Within LDA (VWN), a freestanding sheet of tantalum disulfide (bilayer, 180° twist, S above a hollow site) is found to have a density of states within about 0.2 eV of the Fermi level of 0.747 states/eV per atom.